First-principles data

| formula | symmetry | system | functional | E_vac − E_VBM [eV] |
|---|---|---|---|---|
| tetragonal zirconium oxysulfide | - | (100) face, 10.7 Å thick | r2SCAN meta-GGA | 6.17 |
| Sb2Se2Te | No. 166 | nanosheet, layer number N = 1 | PBE+D3(BJ) | 5.43 |
| Ge2Sb2Se5 | No. 164 | nanosheet, layer number N = 1 | r2SCAN+rVV10 | 5.31 |
| GaAl2P2As | No. 44 | (010) face, 17.8 Å thick | PBE+D3(BJ) | 5.19 |